DFT results

With PBE0-D3(BJ), we obtain for the gas-phase reaction MnCp(CO)2(NCMe) → MnCp(CO)(NCMe) + CO (NCMe: acetonitrile) a Mn-C bond length to the leaving ligand in the reactant of 1.768 Å, a sum of Wiberg-Mayer bond orders to the leaving ligand of 1.08, a relaxed force constant of the bond that breaks of 332 N/m, a net Bader charge on the leaving group in the reactant of -0.30 e and an electronic dissociation energy to unrelaxed fragments of 215 kJ mol⁻¹.